First-principles data

r2SCAN, by a search for non-collinear orders gives YMn₂CmO₃Se₂ [C222] a total magnetization from a noncollinear calculation of 0.00 μB per formula unit.